Computed values

Q: What does r2SCAN+D3(BJ) give for a neutral Nb vacancy in NbMoS2Se2 (P3m1) (24-atom cell)?
A: The N(E) within ~0.4 eV of E_F is 0.235 states/eV per atom.

Task: estimate the DFT (r2SCAN) result for Zr at the Hf position (Zr_Hf) in TiHfCN (R3m) (site fraction 1/7).
Answer: N(E) within ~0.4 eV of E_F 0.284 states/eV per atom

Task: estimate the DFT (LDA) result for S at the P position (S_P) in SrCuP (P6_3/mmc) (site fraction 1/8) (remark: doubtful).
Answer: N(E) within ~0.4 eV of E_F 0.235 states/eV per atom

Task: estimate the DFT (LDA) result for Y4Pt4SnGe3 (P-43m).
Answer: N(E) within ~0.4 eV of E_F 0.952 states/eV per atom

Q: What does DFT (r2SCAN) give for neutral antisite Si on the Ni sublattice (Si_Ni) in PdNiSi2 (Pmn2_1) (32-atom supercell)?
A: The N(E) within ~0.4 eV of E_F is 0.324 states/eV per atom.

Task: estimate the DFT (PBEsol) result for Si at the Al position (Si_Al) in cobalt monoaluminide (CoAl) (P2_13) (dopant: Si, 12.5%).
Answer: N(E) within ~0.4 eV of E_F 0.875 states/eV per atom

In experiments on Fe (γ (fcc)), the ordered moment is 0.7 μB (for Fe, precipitates in fcc copper, 1.5-4.6 K, neutron diffraction).
Q: What does DFT (PBEsol) give for elemental iron (Fe) (Fm-3m)?
A: The N(E) within ~0.4 eV of E_F is 1.616 states/eV per atom and the largest on-site spin moment is 0.003 Bohr magnetons.

Task: estimate the DFT (PBE) result for Sn at the Hf position (Sn_Hf) (4-fold site) in Hf4CN2 (I-4m2) (site fraction 1/20).
Answer: N(E) within ~0.4 eV of E_F 0.444 states/eV per atom